At the r²SCAN level, an O vacancy with added F near the interface of amorphous Al2O3 on β-Ga2O3(-201) (1.4 Å into the amorphous Al2O3 from interface 1) (remark: one site in one model; a lower structure may be missing; not checked against measurements) shows a binding energy (positive if bound) relative to interstitial F 5.2 Å into the amorphous Al2O3 (Fermi level at the VBM of β-Ga2O3) of 3.85 eV and a binding energy (positive if bound) relative to interstitial F 5.2 Å into the amorphous Al2O3 (Fermi level at mid-gap of β-Ga2O3) of 3.85 eV.